compound	method	remark	VFE of Ru [eV]	formation energy of the Ru self-interstitial atom (SIA) [eV]
Ru self-diffusion along the (11-24)[1-100] symmetric tilt grain boundary in hcp Ru	RPBE	the same calculation in r2SCAN missed its lab check	1.42	1.26